Within hybrid DFT (HSE06), ordered Si₀.₅Ge₀.₅ in P6₃mc ((101̄0) biaxial strain, ε = +0.5%) is found to have a lowest optical phonon at the zone centre (negative if imaginary) of 68.36 cm⁻¹.

LaInAl in P6₃/mmc was studied in optPBE-vdW, where its lowest optical phonon at the zone centre (negative if imaginary) equals 49.25 cm⁻¹.

Co2PtPdSi2 in P4mm (+2.25% uniaxial strain along [110], other dimensions held) was studied in hybrid DFT (HSE06), where its lowest optical phonon at the zone centre (negative if imaginary) equals 90.14 cm⁻¹.

Within DFT (PBEsol), hexagonal Mn₃Ge in P6₃/mmc (uniaxial strain ∥ [0001]: -1.5%) is found to have a lowest optical phonon at the zone centre (negative if imaginary) of 128.4 cm⁻¹.

Nb4AsP3 in Pmm2 (-4.5% biaxial strain in the (001) plane) was studied in PET-MAD-S 1.6 (machine-learned potential), where its lowest optical phonon at the zone centre (negative if imaginary) equals 80.55 cm⁻¹.

Within vdW-DF-cx, 1T-TaTe₂ in P3̄m1 is found to have a lowest optical phonon at the zone centre (negative if imaginary) of 113.3 cm⁻¹.

Within rVV10, LuHBr in R-3m is found to have a lowest optical phonon at the zone centre (negative if imaginary) of 54.77 cm⁻¹.

Within DFT (r2SCAN), Sc3GaN4 in C2/m is found to have a lowest optical phonon at the zone centre (negative if imaginary) of 104.1 cm⁻¹.